Computed values

[DFT-PBEsol] AgMnNaTe2 (Cm, monoclinic) (remark: doubtful): hole mass (harmonic mean over directions) = 0.304 m_e